Calculated properties

Q: What does DD-RSH-CAM give for α-SnS (space group Pnma, orthorhombic) ((100) plane strained biaxially by +3%) (remark: doubtful: the result may owe much to the strain of another method's geometry)?
A: The calculated band gap is 1.62 eV.
As measured, unstrained SnS (herzenbergite, Pnma) has a band gap of 1.1 eV (indirect).

Task: estimate the r²SCAN+D3(BJ) result for HfTe2 (space group P6_3mc, hexagonal) (at 4.5 GPa).
Answer: calculated band gap 0.00 eV

Task: estimate the HSE06 hybrid DFT result for delafossite CuFeO2.
Answer: calculated band gap 1.61 eV
When it is measured, the band gap is 1.5 eV (delafossite).

Task: estimate the DFT-LDA result for Pt2SeS (space group Fmmm, orthorhombic).
Answer: calculated band gap 0.19 eV

Q: What does HSE06 hybrid DFT give for AgGa2AsS2 (space group I-4m2, tetragonal)?
A: The calculated band gap is 1.20 eV.

Q: What does HSE12s give for FeCo4Al3 (space group P4/mmm) (on the lattice of FeCo4Ga3)?
A: The calculated band gap is 0.00 eV.

Task: estimate the HSE06 hybrid DFT result for Co3Ga2Ge (space group Cmmm, orthorhombic) (strained +3.6% in shear between [100] and [001]).
Answer: calculated band gap 0.00 eV

Task: estimate the DFT (PBEsol) result for SrNiAuZn (space group R3m, rhombohedral).
Answer: calculated band gap 0.00 eV

Q: What does HSE06 hybrid DFT give for Ti3Zn2Al (space group P4/mmm, tetragonal)?
A: The calculated band gap is 0.00 eV.

Q: What does HSE06 hybrid DFT give for SrSiSO6 (space group P312, trigonal)?
A: The calculated band gap is 6.31 eV.

Task: estimate the WC result for B2NAs (space group Pmn2_1, orthorhombic) (lattice fixed to that of B2NP).
Answer: calculated band gap 0.00 eV

Q: What does HSE06 hybrid DFT give for Ba2ZnCd3O6 (space group C2, monoclinic)?
A: The calculated band gap is 1.90 eV.